{"formula": "AlN", "case": "nickel interstitial (Niᵢ), net charge: +2, number of unpaired electrons: 2", "xc": "r2SCAN", "interatomic separation r(Ni-N) for the 3 N atoms closest to Ni [Å]": 2.05, "stretching force constant between nickel and each of its 3 nearest nitrogen atoms [eV/Å²]": 5.7, "interatomic separation r(Ni-Al) for the 3 Al atoms closest to Ni [Å]": 2.21, "stretching force constant between nickel and each of its 3 nearest aluminum atoms [eV/Å²]": 10.2, "d(Ni–N) for the 4th–6th nearest N atoms [Å]": 2.24, "bond-stretching force constant k between Ni and its 4th through 6th closest N atoms [eV/Å²]": 0.7}
{"formula": "BN", "sg": "F-43m", "case": "Ni on B's site, neutral, 3 unpaired electrons", "xc": "PBEsol", "remark": "its small supercell probably lowers the symmetry; from a small supercell, whose images affect the defect strongly", "interatomic separation r(Ni-N) for the 4 N atoms closest to Ni [Å]": 1.78, "stretching force constant between nickel and each of its 4 nearest nitrogen atoms [eV/Å²]": 19.0}
{"formula": "wurtzite GaN", "sg": "P63mc", "case": "interstitial Ni, charge +2, 2 unpaired electrons", "xc": "r2SCAN", "interatomic separation r(Ni-N) for the 3 N atoms closest to Ni [Å]": 2.08, "stretching force constant between nickel and each of its 3 nearest nitrogen atoms [eV/Å²]": 4.7, "interatomic separation r(Ni-Ga) for the 3 Ga atoms closest to Ni [Å]": 2.28, "stretching force constant between nickel and each of its 3 nearest gallium atoms [eV/Å²]": 9.3, "d(Ni–N) for the 4th–6th nearest N atoms [Å]": 2.36, "bond-stretching force constant k between Ni and its 4th through 6th closest N atoms [eV/Å²]": -0.1}